DFT results

| Formula | System | Functional | Remark | Result |
|---|---|---|---|---|
| amorphous indium gallium zinc oxide with an atomic ratio of In:Ga:Zn = 5:1:6 | O atom (neighbours Zn at 2.00 Å (which has 5 O), In at 2.11 Å (6 O), In at 2.15 Å (5 O), In at 2.28 Å (6 O)), sample 5, generated by quenching, no defect introduced, smeared by 1 eV, energy axis anchored to the peak position measured for ZnO | LAK with a full core hole on r2SCAN geometries | such values missed their lab check; a learned potential made the glass | rising-edge energy at 0.25 Mb in the O K-edge absorption spectrum 531.78 eV; O K-edge XAS centroid (528–548 eV) 538.68 eV; E_peak (O K-edge XAS, peak 1 of 3) 533.7 eV; O K-edge photoabsorption peak location (no. 2 of 3) 538.6 eV; hν at O K-edge XAS peak 3 of 3 544.3 eV |
| amorphous indium gallium zinc oxide with an atomic ratio of In:Ga:Zn = 2:1:2 | O atom (neighbours Ga at 1.83 Å (which has 4 O), Ga at 1.93 Å (5 O), In at 2.30 Å (5 O), In at 2.58 Å (7 O)), sample 5, generated by quenching, no defect introduced, smeared by 1 eV, energy axis anchored to the peak position measured for ZnO | r2SCAN with half a core hole | such values missed their lab check; a learned potential made the glass | rising-edge energy at 0.25 Mb in the O K-edge absorption spectrum 532.36 eV; O K-edge XAS centroid (528–548 eV) 539.00 eV; E_peak (O K-edge XAS, peak 1 of 4) 534.2 eV; O K-edge photoabsorption peak location (no. 2 of 4) 535.6 eV; hν at O K-edge XAS peak 3 of 4 537.9 eV; energy position of peak 4 of 4 in the O K-edge X-ray absorption near-edge structure 541.7 eV |
| amorphous indium gallium oxide with an atomic In:Ga ratio of 1:1 | O atom (of those within 4 Å) whose 1s level changes most at an O vacancy (charge 0) | r2SCAN with a full core hole | such values missed their lab check; a learned potential made the glass; some sites may ionize in a larger cell; some sites aren't minima in HSE06; some sites include a lasting rearrangement of the glass | onset energy E_onset of the O K absorption edge at 0.25 Mb (average of 32 site values, 1 eV broadening, calibrated against the measured ZnO peak) 531.70 eV; min E_onset of the O K edge (32 sites, σ_abs = 0.25 Mb, broadening 1 eV, aligned to exp. ZnO peak) 530.48 eV; O K-edge XANES onset energy (maximum across 32 sites, 0.25 Mb cross-section criterion, 1 eV broadening, energy scale aligned with the measured ZnO peak) 533.12 eV; spread (1 s.d.) of the X-ray absorption onset at the oxygen K edge among 32 sites 0.61 eV; ⟨E_onset⟩ of the O K edge (mean of 5 sites coordinated to 3 Ga, σ_abs = 0.25 Mb, broadening 1 eV, aligned to exp. ZnO peak) 532.74 eV; average O K-edge NEXAFS onset energy (11 sites each bonded to 2 In and 1 Ga, 0.25 Mb cross-section criterion, 1 eV broadening, aligned using the experimental ZnO peak) 531.27 eV |
| amorphous gallium zinc oxide with an atomic Ga:Zn ratio of 2:1 | O atom (neighbours Ga at 1.83 Å (which has 4 O), Ga at 1.87 Å (5 O), Zn at 1.95 Å (4 O)), sample 1, generated by quenching, no defect introduced, smeared by 1 eV, energy axis anchored to the peak position measured for ZnO | r2SCAN with half a core hole | such values missed their lab check; a learned potential made the glass | rising-edge energy at 0.25 Mb in the O K-edge absorption spectrum 532.80 eV; O K-edge XAS centroid (528–548 eV) 539.02 eV; E_peak (O K-edge XAS, peak 1 of 2) 537.1 eV; O K-edge photoabsorption peak location (no. 2 of 2) 539.7 eV |